First-principles data

According to optB86b-vdW on r²SCAN geometries, interstitial Sb in CoSi2 (Fm-3m) (remark: not checked against measurements; a lower, disordered structure isn't counted; it pushes an atom of Co off its site) has a heat of solution of Sb from bulk antimony of 3.72 eV.
According to PBEsol on r²SCAN geometries, an added Al atom in a-Ta2N (optimized from starting points in the largest free-volume pockets, avg. over sites) (remark: not checked against measurements; a learned potential made the glass; the glass settled further at some sites; an estimate, as the glass settled further at some sites) has a heat of solution relative to bulk Al of 0.08 eV.
At the optB86b-vdW on r²SCAN geometries level, Pd on the W site in tungsten carbide (P-6m2) (rich limits from the elemental reference phases or the onset of spontaneous vacancy formation, neglecting secondary compound phases) (remark: not checked against measurements) shows a defect formation energy of dissolved Pd, W-rich chemical potentials, bulk Pd reference of 3.63 eV and a defect formation energy of dissolved Pd, C-rich chemical potentials, bulk Pd reference of 3.14 eV.
According to r2SCAN meta-GGA, Br trapped at a vacancy of Al in ruthenium aluminide (Pm-3m) (Br coordination: 8 Ru + 6 Al, vacancy E_f included, Br ref.: HBr with H2 evolved, Al ref.: pure element) (remark: not checked against measurements) has a heat of solution without zero-point correction of 4.86 eV and an E_sol (with ZPE) of 4.86 eV.
At the r2SCAN meta-GGA level, Na on the Rh site in rhodium silicide (Pnma) (remark: not checked against measurements) shows a solution energy of Na relative to bulk Na and bulk Rh of 3.65 eV.
At the r²SCAN on r²SCAN+rVV10 geometries level, one H2 molecule in ZrSiO4 glass (lowest-energy site in one cell, centered 2.33 Å from the nearest atom of the pristine glass, shortest contact H–O 2.07 Å) (remark: not checked against measurements; a learned potential made the glass) shows a solution energy (relative to the free gas, negative if bound) of 0.05 eV.
At the r2SCAN meta-GGA level, Si on the Pt site in platinum dialuminide (Fm-3m) (rich limits from the elemental reference phases or the onset of spontaneous vacancy formation, neglecting secondary compound phases) (remark: not checked against measurements) shows a defect formation energy of dissolved Si, Pt-rich chemical potentials, bulk Si reference of 2.13 eV and a defect formation energy of dissolved Si, Al-rich chemical potentials, bulk Si reference of -0.77 eV.
At the PBEsol on r²SCAN geometries level, an extra Ti atom in amorphous HfAl2O5 (charge +4, Fermi level at mid-gap, mean over cells' lowest sites) (remark: not checked against measurements; a learned potential made the glass; the glass settled further in some cells) shows a heat of solution relative to bulk Ti of -2.82 eV and an insertion energy relative to an isolated Ti atom of -8.65 eV.